First-principles data

CAM-B3LYP run on ZnInPS (R3m) finished: volume = 23.0 Å³/atom